Calculated properties

* amorphous InGaZnO₄ quenched at 270 K/ps, O atom (neighbours Zn at 1.87 Å (which has 4 O), Zn at 1.98 Å (5 O), In at 2.08 Å (6 O), In at 2.22 Å (6 O)), defect-free, quenched sample 3, 1 eV broadening, energy scale calibrated to ZnO's measured peak: r²SCAN with half a core hole (remark: such values missed their lab check; a learned potential made the glass) X-ray absorption onset E_onset at the O K edge (0.25 Mb criterion) 532.18 eV, absorption-weighted mean photon energy ⟨E⟩ at the O K edge from 528 to 548 eV 539.12 eV, position of the 1st of 2 absorption peaks at the O K edge 534.9 eV, O K-edge absorption peak energy (2nd of 2 peaks) 539.3 eV